DFT results

According to PBEsol, Cs6OPo2 [P-3m1, No. 164] has an elastic modulus C13 of 7.41 GPa, an elastic modulus C33 of 20.67 GPa, an elastic modulus C44 of 5.18 GPa, a ν (Hill average) of 0.272, an isotropic aggregate VP of 2.050 km/s and a transverse wave speed cT in a polycrystalline solid of 1.147 km/s.